Computed values

Calculations on N on O's site next to N on O's site in HfO2 (space group Pca21) (charge -1, spin 1/2, on the O site with 3 Hf at a mean 2.10 Å and the O site with 4 Hf at a mean 2.18 Å, about C1 symmetry, nucleus: O with 3 Hf at 2.05 to 2.13 Å, 2.81 Å from the atom with the most spin) with HSE (remark: this charge is never the stable one; the electron may be partly the host's own) yield a ¹⁷O isotropic hyperfine coupling constant of -9.29 MHz, an anisotropic ¹⁷O hyperfine coupling constant b (A∥ = a + 2b) of -4.04 MHz, a ¹⁷O quadrupole coupling constant of 1.94 MHz, an electric field gradient asymmetry parameter of 0.73, a net spin within the atom's Voronoi cell of 0.022 electrons and a Ns↑ − Ns↓ in the atom's PAW sphere of 0.001 electrons.

Calculations on Fe on the Ga site adjacent to C on the O site (FeGa–CO) in β-Ga2O3 (charge +1, spin 2, on the Ga site with 6 O at a mean 2.00 Å and the O site with 3 Ga at a mean 1.87 Å, about Cs symmetry, nucleus: O with 2 Ga at 1.84 to 1.95 Å and 1 Fe at 1.93 Å, 1.93 Å from the atom with the most spin, mean of 2 alike) with PBEsol on HSE06 geometries (remark: may be spin-contaminated) yield a ¹⁷O isotropic hyperfine coupling constant of -15.6 MHz, an anisotropic ¹⁷O hyperfine coupling constant b (A∥ = a + 2b) of 2.21 MHz, a ¹⁷O quadrupole coupling constant of 3.86 MHz and a net spin within the atom's Voronoi cell of 0.163 electrons.